Calculated properties

When an In atom (bonded to 6 O; to 5 O without the defect; 2.53 Å from the defect) at interstitial H (charge -1; as a hydroxyl; nearest metals In at 2.3 Å, Ga at 2.5 Å, In at 2.5 Å, Ga at 2.8 Å and Zn at 3.0 Å) in InGaZnO4 (amorphous, quench rate = 3 K/ps) is calculated with LAK on r2SCAN geometries (remark: such values missed their lab check, which had only other elements; a learned potential made the glass; metals trap two of the electrons, and in HSE06 such forms are almost never as stable as charge +1), the ¹¹⁵In quadrupole coupling C_Q (eQV_zz/h) is 357 MHz.